Simulation summary

Mg$_{2}$SeTe in P4/mmm by rMS-RPBEl → energy per atom referenced to the P3m1 structure 82.10 meV per atom
Ca$_{2}$SnSiAs$_{4}$ in I$\bar{4}$ by PBEsol (remark: without LO-TO splitting) → highest optical phonon frequency at Γ 406 cm^-1